Ir(111), with a quarter layer of O in fcc hollows (2×2), Co atom (in C10H10Co2O4; bonded to 3 C and Co, and to 4 Ir of the surface) of reacted dicobalt hexacarbonyl tert-butylacetylene (split into C10H10Co2O4 (on Ir), CO (on Ir and O) and CO2 (with O from the slab, with no bond to the surface)), coverage 0.98 per nm² by r²SCAN ΔSCF on r²SCAN+rVV10 geometries (remark: not checked against measurements; other products may be lower; less sure for a transition metal in a compound) -> initial-state part of the Co 2p3/2 shift (relative to Co bonded to 5 C and Co in gaseous CCTBA, after adding the adsorbate-free surface's work function) 0.01 eV
baddeleyite-type HfO₂, (W_Hf–Sc_Hf) defect complex, -1 charge state, S = 1, near-C1 symmetry by PBEsol on HSE06 geometries -> N↑ − N↓ summed over all Hf atoms 0.12 electrons, N↑ − N↓ summed over all O atoms 0.50 electrons, N↑ − N↓ summed over all Sc atoms 0.01 electrons, N↑ − N↓ summed over all W atoms 1.37 electrons
H_i near the amorphous-SiO₂/β-Ga₂O₃(010) heterointerface, 1.6 Å into the amorphous SiO2 from interface 2, bonded to 1 O at charge +1, bonded to 1 Ga at charge -1, Fermi level at the VBM of β-Ga2O3, against H2 molecules by HISS (remark: one site in one model; includes a wider rearrangement of the stack; its depth differs with its charge; not checked against measurements) -> formation energy (q = -1) 3.50 eV
clean gold (111) surface, ordered monolayer of the alkyne C14H26 (R-C≡CH → RCC* + ½ H2, R = dodecyl) by rev-vdW-DF2 (remark: this kind of calculation missed its lab check; without the herringbone reconstruction) -> surface coverage that minimizes the energy per molecule (out of 3.92, 4.58 and 5.49) 5.49 molecules/nm²
heavily Be-doped GaAlAs₂ (P-4m2) with 3.12% substitution on the Ga sublattice (3.4×10²⁰ cm⁻³), ordered alloy, periodically repeated neutral dopants, lattice constants fixed at the undoped r2SCAN values by r²SCAN (remark: not checked against measurements) -> mean linear strain ε_lin if the fixed-cell constraint were released -0.132 %, relative change in lattice parameter c on relaxing the cell -0.101 %, basal-plane strain upon cell relaxation -0.147 %, dopant lattice expansion coefficient β = (Δa/a)/N -3.86 Å3, theoretical lattice-strain component of ΔEg upon doping 0.012 eV
Ru(dmpd)2/purge/H₂O/purge cycle for thermal ALD of Ru on Ru(101̄5), doses: 10 Pa for 2 s then 100 Pa for 10 s, with 5 s purges, dmpd: 2,4-dimethylpentadienyl by a mean-field microkinetic model on optB88-vdW//rev-vdW-DF2 (worse than guessing on published processes) (remark: this model missed its lab check; every site acts as a step edge in the model; the precursor already loosens a ligand as it lands; the model has no sink for the precursor's carbon, so any that stays limits growth; self-limited growth) -> net Ru GPC at 200 °C 2.1 atoms/nm², net Ru GPC at 300 °C 3.2 atoms/nm², net Ru GPC at 400 °C 2.1 atoms/nm²
TiAl [#123], C atoms dispersed at random in the lattice interstices, 5.9 defects per 100 lattice sites by GGA-PBEsol -> g(EF), electronic density of states per atom at the Fermi level 0.81 states/(eV atom)
monoclinic ZrO₂, interstitial silver diffusion, path: the lowest for long-range travel, charge +2 by HSE (remark: a rival form or path lies close; not checked against measurements) -> ΔVm (> 0 if the migration barrier rises under compression) 11.9 Å3